| formula | symmetry | system | functional | remark | result | experimental value |
|---|---|---|---|---|---|---|
| B20 PtAl | P213 | - | GGA-PBEsol | - | volume per atom 14.4 Å³ per atom | - |
| theta-aluminum oxide | - | -1% isotropic strain within the (001) plane | GGA-PBEsol | - | calculated bandgap energy 4.64 eV | unstrained Al2O3 (θ, C2/m): band gap 7.4 eV |
| InAlO3 | P63/mmc | -0.5% isotropic strain within the (0001) plane | PET-MAD-S 1.6 (machine-learned potential) | - | volume per atom 10.8 Å³ per atom | - |
| WReSe4 | P-6m2 | - | GGA-PBEsol | doubtful: it includes the strain energy of another functional's geometry | ΔHf -0.29 eV/atom | - |